Computed values

| crystal | space group | system | theory | remark | result |
|---|---|---|---|---|---|
| Q³ α-cristobalite SiO₂(101) surface (4.9 SiOH nm⁻²) | - | band of the umbrella of CH3 bonded to C (one mode per cell) at the reacting site after the step O-MoCl4* + AlEt3 → O-MoEtCl3* + AlEt2Cl (earlier: MoCl5 binds at O-H and loses Cl as HCl), 1.6 nm² cell | GGA-PBEsol | such values missed their lab check in r2SCAN+rVV10; another conformer than in r2SCAN+rVV10; the product may have lower forms | harmonic wavenumber 1325 cm-1 |
| bare α-Al2O3(0001) | - | band of the antisymmetric Si-C stretch of CH3 bonded to Si (mixed with the rock of CH3 bonded to Si; 2 modes per cell) at the reacting site after the step SiMe3(NMe2) → SiMe3* + NMe2*, 1.4 nm² cell | r²SCAN+rVV10 | such values missed their lab check in r2SCAN+rVV10; other bonds also changed, which the equation doesn't show; the product may have lower forms | harmonic wavenumber (intensity-weighted mean) 683 cm-1 |
| β-Si₃N₄(0001) (NH₂: 6.0 nm⁻², NH: 6.0 nm⁻²) | - | band of the C-C stretch of CH3 bonded to C (mixed with the rock of CH3 bonded to C; skeletal bend at C bonded to three C and N; the highest in wavenumber of 3 such; 4 modes per cell) at the reacting site after the step N-H* + Mo(NtBu)2(NMe2)2 → N-Mo(NtBu)2(NMe2)* + HNMe2, 1.5 nm² cell | rev-vdW-DF2 | such values missed their lab check in r2SCAN+rVV10; the product may have lower forms | harmonic wavenumber (intensity-weighted mean) 1192 cm-1 |
| H/Si(001)-(2×1) (fully covered apart from the reacting sites) | - | band of the antisymmetric deformation of SiH3 bonded to C (2 modes per cell) at the reacting site after the step Si2H6(g) → SiH3* + SiH3* (at the two atoms of one dimer (bare Si and bare C)), 2.4 nm² cell | r²SCAN+rVV10 | the product may have lower forms | harmonic wavenumber (intensity-weighted mean) 941 cm-1; harmonic wavenumber with D in place of H 675 cm-1 |
| a-InGaZnO₄ terminated by OH at an areal density of 6.9 nm⁻² | - | band of the bend of OH bonded to Ga and In (the highest in wavenumber of 3 such; one mode per cell) at the reacting site before the step O-H* + O-AlMe2* → (O)2AlMe* + CH4 (earlier: AlMe3 monomer binds at O-H and loses Me as CH4), 1.2 nm² cell | r²SCAN+rVV10 | such values missed their lab check in r2SCAN+rVV10; one small patch, and a learned potential made the glass; noisy force constants | harmonic wavenumber 1030 cm-1; harmonic wavenumber with D in place of H 763 cm-1 |
| wurtzite GaN | P63mc | S on N's site next to interstitial F, charge 0, Cs symmetry, local vibrational mode: the 3rd highest of 7, mostly of atoms other than the defect's F, in a phonon gap | HSE06 at r²SCAN's lattice | its lab check passed, but had no case like this | harmonic wavenumber 519 cm-1 |
| hydroxylated monoclinic HfO₂(1̄11) with terminal and bridging OH densities of 2.3 and 2.3 nm⁻² respectively | - | gain peak (mostly the O-H stretch of hydrogen-bonded OH bonded to two Hf; the 3rd highest in wavenumber of 3 such) in the infrared difference spectrum (after less before, reacting groups only, field normal to the surface, 20 cm-1 line width) of the step O-H* + TaCl5 → O-TaCl4* + HCl, 1.3 nm² cell | r²SCAN+rVV10 | such values missed their lab check in r2SCAN+rVV10; the product may have lower forms | harmonic wavenumber 3062 cm-1 |
| InP (indium phosphide) | - | P_In–Be_In, charge +1, Cs symmetry, local vibrational mode: the 11th highest of 14 found about its light atoms, mostly of atoms other than the defect's Be and P, in a phonon gap | r²SCAN | its lab check passed, but had no case like this; further local modes may be missing; the cell may be too small | harmonic wavenumber 237 cm-1 |
| Ru(0001) with 0.25 ML of O in hcp hollows, (2×2) | - | band of the bend of CH bonded to two C and two Ru (one mode per cell) at the reacting site after the step RuCp2 → C10H9Ru* + H* (RuCp2 dissociates at a C-H bond of a ring), 1.0 nm² cell | r²SCAN+rVV10 | such values missed their lab check in r2SCAN+rVV10; the product may have lower forms | harmonic wavenumber 741 cm-1 |